formula  space group  case  theory  remark  lowest resonance frequency of phonon scattering from scattering phase shifts, sharp and broad resonances alike [THz]
4H-SiC  P63mc  Fe on Si's site, 4H polytype, hexagonal (h) Si site, charge -1, 5 unpaired electrons  PBEsol (partly with r²SCAN force constants) + T-matrix  not checked against measurements; the defect's scattering is probably a little low; a charged defect's resonance can depend on the cell's size; leaves out scattering by the defect's spin or reorientation  6.3